| compound | symmetry | case | theory | remark | result |
|---|---|---|---|---|---|
| ScGaO3 | R3c | tin substitutional on scandium (Sn_Sc), 12.5% Sn | PBEsol | - | lattice constant a 5.195 Å; lattice constant c 13.76 Å; mean distance from the doped site to its 6 nearest neighbours 2.183 Å; change in volume per atom 1.400 % |
| CrNiTe2 | Imm2 | - | PBE | - | formation energy -0.08 eV per atom |
| Ru2CoNiAl4 | R-3m | molybdenum substitutional on ruthenium (Mo_Ru), 1 in 8 | PBEsol | - | lattice constant a 4.131 Å; lattice constant c 20.22 Å; mean distance from the doped site to its 8 nearest neighbours 2.565 Å; change in volume per atom 0.999 % |
| Al2In4As5P | P1 | - | PET-OMat-S (machine-learned potential) | - | bulk modulus 56 GPa |
| novgorodovaite (CaCH2O3Cl) | - | - | PBEsol | - | calculated band gap 3.50 eV |
| ordered In0.5Ga0.5S | P6_3mc | freestanding sheet, 2 layers | HSE06@PBE | doubtful | ionization potential 6.83 eV |
| (111) PdMg3 surface | Pm-3m | 12.0 Å film | LDA | - | work function 3.76 eV |
| Fe2CoNi | Pmma | - | MEAM (force field) | doubtful: it relaxed to a cell whose proportions differ from the given one's by over 8% | shear modulus (Hill average) 69.73 GPa; Young's modulus (Hill average) 188.4 GPa; Poisson's ratio (Hill average) 0.351; longitudinal speed of sound in a polycrystal 6.049 km/s; transverse speed of sound in a polycrystal 2.898 km/s; elastic Debye temperature 430.2 K |
| ScAlN2 | I41/amd | (001) surface, 4.2 Å film | PBE | doubtful: it includes the strain energy of another functional's geometry | surface energy 1.35 J/m² |
| (010) PbCl2-type BaF2 surface | - | 4.1 Å film | PBEsol | - | ionization potential 7.25 eV |
| NbSnS4 | C2/m | freestanding sheet, 2 layers | PBE+D3(BJ) | - | cleavage energy 0.43 J/m² |
| MoCrC2 | P-3m1 | (10-10) surface, 9.7 Å film | PBE+D2 | doubtful | work function 4.52 eV |